Simulation summary

wurtzite GaN, cadmium-iron pair (Cd_Ga–Fe_Ga), charge 0, spin 2, about C1 symmetry, nucleus: Ga with 4 N at 1.93 to 1.96 Å, 3.23 Å from the atom with the most spin by DD-PBE0 on HSE06 geometries → C_Q(⁶⁹Ga) 14.8 MHz, site spin magnetisation (Voronoi-cell integration) 0.015 electrons
beta-Ga2O3 (C2/m), nitrogen-zinc pair (N_O–Zn_Ga), charge +2, spin 1, on the Ga site with 4 O at a mean 1.84 Å and the O site with 3 Ga at a mean 1.91 Å, about C1 symmetry, nucleus: Ga with 4 O at 1.78 to 2.05 Å, 2.77 Å from the atom with the most spin by HSE06 (remark: the ground state is unsure) → C_Q(⁶⁹Ga) 70.9 MHz, η_Q 0.21, site spin magnetisation (Voronoi-cell integration) 0.019 electrons, s-orbital spin population in the atom's PAW sphere 0.004 electrons, spin-up minus spin-down p occupation in the atom's PAW sphere 0.014 electrons, atomic d spin population ρ_d (PAW sphere) 0.005 electrons
InGaZnO4 (P2/m), substitutional technetium on the gallium site, Ga and Zn ordered in rows, charge +1, spin 3/2, about Cs symmetry, nucleus: Ga with 4 O at 1.88 to 1.91 Å, 3.2 Å from the atom with the most spin by DD-PBE0 on HSE06 geometries → C_Q(⁶⁹Ga) -10.3 MHz, site spin magnetisation (Voronoi-cell integration) 0.009 electrons
wurtzite AlN (P6_3mc), gallium-nitrogen pair (Ga_Al–N_i), charge +2, spin 1/2, about C1 symmetry, nucleus: Ga with 3 N at 1.86 to 1.87 Å, part of the defect, 2.44 Å from the atom with the most spin by HSE06 → C_Q(⁶⁹Ga) 108 MHz, η_Q 0.07, site spin magnetisation (Voronoi-cell integration) -0.001 electrons, spin-up minus spin-down p occupation in the atom's PAW sphere -0.001 electrons
rock-salt MgO, gallium-hydrogen pair (Ga_Mg–H_i), charge +1, spin 1/2, about C4v symmetry, nucleus: Ga with 1 H at 1.70 Å and 5 O at 1.85 to 2.12 Å, part of the defect, 1.7 Å from the atom with the most spin by DD-PBE0 on HSE06 geometries (remark: this charge is never the stable one) → C_Q(⁶⁹Ga) -52.7 MHz, site spin magnetisation (Voronoi-cell integration) 0.206 electrons
alpha-Al2O3 (R-3c), carbon-gallium pair (C_Al–Ga_Al), charge 0, spin 1/2, about C1 symmetry, nucleus: Ga with 6 O at 1.79 to 2.23 Å, part of the defect, 3.18 Å from the atom with the most spin by DD-PBE0 on HSE06 geometries (remark: this charge is never the stable one; the sign means little, as η is near 1) → C_Q(⁶⁹Ga) -29.9 MHz